Simulation summary

| crystal | system | functional | remark | harmonic calcium–arsenic stretch constant for the 4 closest arsenic atoms [eV/Å²] |
|---|---|---|---|---|
| indium(III) arsenide | Ca_In, in the q = -1 charge state | r²SCAN | the host's gap nearly or wholly closes in this functional | 4.6 |